Computed values

Q: What does B3LYP-D4/C-PCM give for the second transition state (TS2) in the mechanism by which HCl cleaves the Zr–O bond of Zr(OH)2F-OZr(OH)3 (a cluster representing ZrO2) in water (3 further explicit waters, etchant at 1 mol/L, its parts already together, a path on which the metal first binds the new group; at this point: Zr-O breaks)?
A: The distance between the central Zr and the leaving O is 3.283 angstrom and the unsigned wavenumber of the imaginary mode is 84 cm-1.

Task: estimate the B3LYP-D4/C-PCM result for the first transition state in the aqueous cleavage of the Zr-O bond of Zr(OH)3-OSi(OH)3 (a cluster model of a silicate of Zr) by H3PO4 (3 further explicit waters, etchant at 1 mol/L, a path on which the metal first binds the new group; at this point: Zr-O forms).
Answer: distance between the central Zr and the leaving O 1.971 angstrom, unsigned wavenumber of the imaginary mode 75 cm-1, zirconium–oxygen separation along the forming bond 3.286 angstrom and angle of the bond being formed to the leaving-group bond 92 degrees